Calculated properties

compound	space group	case	functional	calculated band gap [eV]
ordered Hf0.5Zr0.5Sn0.5Si0.5O4	Pmm2	2 + 2 superlattice	r²SCAN	4.18